Computed values

(N2)(N2O4) (space group P21/c)
functional: evGW0 from r2SCAN
lowest direct quasiparticle bandgap at the evGW₀ level: 7.70 eV

CaSb (space group P63/mmc)
functional: r2SCAN
mean atomic volume: 32.4 Å³ per atom

SrZn13S14 (space group P3)
functional: r2SCANh
net magnetization: 0.00 μB/atom

Al2Si2Te7 (space group C2), neutral Si monovacancy (VSi)
functional: r2SCAN
vacancy-induced Δμ_tot: 0.00 μ_B

LiHf2ZrRu2Ir3Al2Si(132) (space group Imm2)
functional: r2SCAN
remark: may be polar
specific surface energy: 2.13 J/m2

ZnAl2SiP4 (space group I-42m)
functional: r2SCAN
mean atomic volume: 19.8 Å³ per atom

Y4Cu2Te3 (space group P-3m1)
functional: r2SCAN
bulk modulus B0: 65 GPa

Cd2In2Se5 (space group R3m)
functional: r2SCAN+rVV10
exfoliation energy per unit area: 33.2 meV/Å^2
exfoliation energy E_exf (dispersion term omitted): 18.1 meV/Å^2

CoAl6(112) (space group Cmcm), spin-paired calculation
functional: r2SCAN
specific surface energy: 1.02 J/m2

NaCa(BF4)(SO4) (space group I-4m2)
functional: r2SCAN+rVV10
mean atomic volume: 11.7 Å³ per atom

SrSn (space group Cmcm)
functional: r2SCAN
density: 4.91 g/cc
ΔE vs. competing phases: -77 meV/atom
cohesion energy: 3.32 eV/atom
electronic density of states at the Fermi level N(EF): 0.37 per eV per atom
experiment: density 5.02 g/cm³ (CrB type, X-ray diffraction)

Sr11P6O2 (space group Ibam)
functional: HSE06
calculated bandgap: 2.17 eV

RuSi (space group Pnma)
functional: r2SCAN
rms group velocity of electrons at the Fermi energy: 3.12 10⁵ m/s
plasma energy along the a direction: 3.36 eV
ωp (E ∥ b): 3.59 eV
ħω_p,c: 3.47 eV

Ni2Pt2Zn3Ge (space group P4/mmm)
functional: r2SCAN
shear modulus G: 55 GPa
elastic modulus (E): 149 GPa

MnP-type zirconium monotelluride
functional: r2SCAN+rVV10
shear modulus G: 51 GPa
elastic modulus (E): 130 GPa

Li2TaGa(100) (space group F-43m)
functional: r2SCAN
specific surface energy: 0.04 J/m2

InAlP2 (space group Pna21)
functional: r2SCAN+rVV10
net magnetization: 0.00 μB/atom

SrDy3Si4 (space group P21/m)
functional: r2SCAN
shear modulus G: 58 GPa
elastic modulus (E): 139 GPa

Ba24Ca24Mg23Si3P46 (space group Cm), spin-paired calculation
functional: LAK
ΔHf: -1.16 eV/atom

In2AsSe (space group P-3m1)
functional: r2SCAN+rVV10
net magnetization: 0.00 μB/atom

MnNi8Ga7 (space group Pmmm)
functional: r2SCAN
bulk modulus B0: 172 GPa

Re3Pt9B4 (space group P-62m)
functional: r2SCAN
shear modulus G: 43 GPa
elastic modulus (E): 122 GPa

Bi2Sn5O13(011) (space group P-1)
functional: r2SCAN+rVV10
specific surface energy: 1.05 J/m2

Tl4WO5 (space group I4)
functional: r2SCAN+U
calculated direct gap Eg^dir: 2.59 eV
calculated band gap with SOC: 2.07 eV

YPd2Si (space group Pnma)
functional: r2SCAN
density: 7.82 g/cc
ΔE vs. competing phases: -12 meV/atom
cohesion energy: 5.25 eV/atom
electronic density of states at the Fermi level N(EF): 0.36 per eV per atom

SrCa2GeI2 (space group C2/m)
functional: HSE06
calculated direct gap Eg^dir: 0.31 eV

BaSn2Bi (space group R-3m)
functional: r2SCAN+rVV10
ΔHf: -0.56 eV/atom

SrCa2O3 (space group I4/mmm)
functional: HSEsol
calculated direct gap Eg^dir: 4.95 eV
calculated band gap with SOC: 4.88 eV
density: 4.10 g/cc
ΔE vs. competing phases: 38 meV/atom

Ba24PaZr2TcO32 (space group P4/mmm)
functional: r2SCAN
remark: the magnetic order is undecided
net magnetization: 0.07 μB/atom

BeSiAs2 (space group Pca21)
functional: r2SCAN+rVV10
density: 4.13 g/cc
ΔE vs. competing phases: 5 meV/atom
cohesion energy: 4.00 eV/atom

Co6Zn2N (space group Fm-3m)
functional: r2SCAN
mean atomic volume: 10.7 Å³ per atom

PdHf4As2Te4 (space group P2/m)
functional: r2SCAN
ΔHf: -0.92 eV/atom